First-principles data

CdMg3O6Zn2 [Cm, No. 8] by GGA-PBEsol → enthalpy of formation -2.01 eV atom⁻¹
CsCl-type ITl [Pm-3m, No. 221], (110) slab, 8.9 Å thick film by r²SCAN → surface energy γ 0.15 J m-2
NaAgSe [P4/nmm], neutral Ag vacancy, 24-atom cell, from the pure elements by PET-MAD-S 1.6 (machine-learned potential) → defect formation enthalpy ΔH_f 0.77 eV
Ga2SeTe [P3m1, No. 156] by PBE+D3(BJ) → mean atomic volume 27.2 A^3/atom
zinc blende GeSi by LDA → mean atomic volume 20.6 A^3/atom
dhcp Pd [P6_3/mmc, No. 194], neutral C in an interstitial position (C_i), 36-atom supercell, elemental reference states by PET-MAD-S 1.6 (machine-learned potential) → defect formation enthalpy ΔH_f 0.48 eV
GeSi3O8 [Cmmm], P substituting for O (site 1 of 3), 1 in 16 by LDA → cell spin magnetic moment 1 μB, maximum spin magnetic moment on a single atom 0.384 μB
AlInN5Sc2Y [Imm2, No. 44], (010) slab, 6.9 Å thick film by r²SCAN → electron affinity 2.59 eV
InS [R3m, No. 160], Bi substituting for S (Bi_S) (site 2 of 2), 1/14 substitution by PBE+D3(BJ) → theoretical largest energy gap near the Fermi level 0.297 eV, theoretical E_LUMO − E_HOMO 0.000 eV [measured: undoped InS (orthorhombic, Pnnm): band gap = 1.9 eV]
fct FePt, (110) slab, 3.8 Å thick film by AM05 (remark: doubtful: it includes the strain energy of another functional's geometry) → surface energy γ 2.64 J m-2
orthorhombic Ni2Si by r²SCAN → density of electronic states g(E) within roughly 0.4 eV on either side of the Fermi level 0.402 states/eV per atom
gamma-GaSe [R3m], neutral Se interstitial, 28-atom cell, Se-rich by LDA (remark: doubtful: it includes the strain energy of another functional's geometry) → defect formation enthalpy ΔH_f 0.86 eV
Pt2Si3 [P6_3/mmc, No. 194], (0001) slab, 18.0 Å thick film by rSCAN → theoretical E_g 0.00 eV
WMoS3Te [P3m1], Bi substituting for Te, 1 in 4 by PBE+D3(BJ) → substitutional energy 1.17 eV
antifluorite Rb2S [Fm-3m] by r2SCAN+D3(BJ) (remark: doubtful: it includes the strain energy of another functional's geometry) → enthalpy of formation -1.29 eV atom⁻¹ [measured: formation enthalpy = -361 kJ/mol, or -1.25 eV/atom (298 K)]
CdSeTeZn [Pmm2, No. 25], As substituting for Se (As_Se), 1/8 substitution by GGA-PBE → theoretical largest energy gap near the Fermi level 0.442 eV, theoretical E_LUMO − E_HOMO 0.000 eV